DFT results

RuGe63 in P-43m, No. 215 / r²SCAN / bulk elastic modulus: 72 GPa
La2NiSn4 in Amm2, No. 38 / r²SCAN / bulk elastic modulus: 65 GPa
B2 LaMg in Pm-3m / r²SCAN / bulk elastic modulus: 34 GPa
VPt3 in Pm-3m / r²SCAN / bulk elastic modulus: 251 GPa
Ag6Cd2Sn in P-1, No. 2 / r2SCAN+rVV10 / bulk elastic modulus: 96 GPa
ScPd in Pm-3m, No. 221 / GGA-PBEsol / bulk elastic modulus: 124 GPa
BiSb3Se6 in P21/m, No. 11 / r2SCAN+rVV10 / bulk elastic modulus: 30 GPa
LiBaN in P42/mmc, No. 131 / r²SCAN / bulk elastic modulus: 48 GPa
AgSi31B16P16 in C2 / r²SCAN / bulk elastic modulus: 123 GPa
Zr5TiN6 in P63/mcm, No. 193 / r²SCAN / bulk elastic modulus: 262 GPa
AgUF6 in P42/mcm, No. 132 / r2SCAN+rVV10 / bulk elastic modulus: 45 GPa
CoSc7Br12 in R-3, No. 148 / r²SCAN / bulk elastic modulus: 25 GPa
BaV8O16 in P-1, No. 2 / r2SCAN+U / bulk elastic modulus: 143 GPa
Pb3TiO5 in Pmmn, No. 59 / r²SCAN / bulk elastic modulus: 41 GPa
Sr2Ru3O8 in C2/m, No. 12 / r²SCAN / bulk elastic modulus: 127 GPa
LiCoPO4 in Pnma, No. 62 / r2SCAN+U / bulk elastic modulus: 103 GPa
Ba2Ce2O5 in Pbam, No. 55 / r²SCAN / bulk elastic modulus: 77 GPa
Sr2FeN2 in P-1, No. 2 / r²SCAN / bulk elastic modulus: 73 GPa
Pd2Cu3 in P4/mmm / r²SCAN / bulk elastic modulus: 172 GPa
U2Co3Si in P63/mmc, No. 194 / r²SCAN / bulk elastic modulus: 185 GPa
CaRuO4 in Pbcn, No. 60 / r²SCAN / bulk elastic modulus: 86 GPa
Sr7MgAl12O24Se2 in R3m, No. 160 / r²SCAN / bulk elastic modulus: 85 GPa
IrZn15 in P-6m2, No. 187 / r²SCAN / bulk elastic modulus: 111 GPa
Rh2WO6 in P42/mnm / GGA-PBEsol / bulk elastic modulus: 261 GPa